First-principles data

compound; symmetry; theory; remark; formation energy [eV atom⁻¹]
Ba2CaAl2P4; C2/m; PBEsol; -; -1.0
orthorhombic RuCo2NiPtAl5; Amm2; r2SCAN; -; -0.7
monoclinic KAuCl2; C2/m; GAM; -; -1.2
ZrCuGe; P4/nmm; HSE06; doubtful: it includes the strain energy of another functional's geometry; -0.7
monoclinic CsK2Au3C6; C2/m; WC; doubtful: it includes the strain energy of another functional's geometry; 0.4
trigonal Nb4Ga2BC; P-31m; r2SCAN; -; -0.6
monoclinic Zr2Sn3S7Se3; Cm; r2SCAN+D3(BJ); -; -1.0
rhombohedral AgAu3In4O8; R-3m; LDA; doubtful: it includes the strain energy of another functional's geometry; -1.3
tetragonal BaGeAs2; I-42d; PBEsol; -; -0.6
hexagonal CaCuAs; P-62m; LDA; doubtful: it includes the strain energy of another functional's geometry; -0.8
hexagonal HfPdNiAl; P-6m2; HSE06; doubtful: it includes the strain energy of another functional's geometry; -0.8
orthorhombic In2Al2As3Sb; Amm2; HSE06; -; -0.4